Computed values

process CH2FO(g) + e⁻ → HCOF(g) + H⁺(g) + 2e⁻, parent molecule: fluoromethoxy radical by ωB97M-V//ωB97X-D3(BJ) (remark: not checked against measurements) => thermochemical threshold energy at 0 K 13.91 eV
the reaction CHCHNH2* → CHCHNH* + H* on Al/Ni-terminated NiAl(110) by r2SCAN+rVV10//rev-vdW-DF2 (remark: not checked against measurements) => reaction energy (each species adsorbed separately) -0.31 eV